First-principles data

Li2TaNbO6 (R-3), +1% biaxial strain in the (0001) plane
functional: SevenNet-l3i5 (machine-learned potential)
volume: 11.2 Å³/atom

Br₃Cl₃Cs₂Pb₂ (Pmmm, #47), +2.4% uniaxial strain along [010]
functional: SevenNet-0 (machine-learned potential)
volume: 41.2 Å³/atom